At the PBEsol level, the (100) surface of BaAgGaGe2 (I-4m2) (4.6 Å film) shows a D(E) averaged from about 0.2 eV below to about 0.2 eV above EF of 0.561 states/eV per atom.
According to r2SCAN, the (101) surface of Zr4CoGa (P4/mcc) (6.2 Å film) has a D(E) averaged from about 0.2 eV below to about 0.2 eV above EF of 1.097 states/eV per atom.
At the PBEsol level, ZrVGe (I4/mmm) shows a D(E) averaged from about 0.2 eV below to about 0.2 eV above EF of 0.568 states/eV per atom.
According to optB86b-vdW, a (100)-oriented surface of SrRuSb2 (#129) (film 10.9 angstroms in thickness) has a D(E) averaged from about 0.2 eV below to about 0.2 eV above EF of 0.830 states/eV per atom.